{"formula": "dissociation of adsorbed CH2CHCHC into adsorbed CHCHCHC and H on Pt(111)", "xc": "harmonic transition-state theory on RPBE//rev-vdW-DF2", "log₁₀ of the forward rate constant kf (s⁻¹) at 200 °C": 7.3, "log₁₀ of the forward rate constant kf (s⁻¹) at 300 °C": 8.4, "log₁₀ of the forward rate constant kf (s⁻¹) at 400 °C": 9.3, "log10 of the reverse reaction rate per site in s⁻¹ at unit coverages and 300 °C": 8.4}
{"formula": "splitting of Al(CH3)3* into Al(CH3)2* and CH3* on the (321) face of molybdenum with preadsorbed chlorine at 7.2 × 10¹⁴ cm⁻²", "case": "1.11 nm² cell", "xc": "harmonic transition-state theory on optB88-vdW//rev-vdW-DF2", "remark": "the same calculation in rev-vdW-DF2 missed its lab check on clean surfaces' barriers; an adsorbed state may be short-lived; the layer rearranges into a higher form than its reference, and a lower one may exist; may be too fast, as any rise to the separated fragments isn't counted", "log₁₀ of the forward rate constant kf (s⁻¹) at 200 °C": 13.0, "log₁₀ of the forward rate constant kf (s⁻¹) at 300 °C": 13.1, "log₁₀ of the forward rate constant kf (s⁻¹) at 400 °C": 13.1}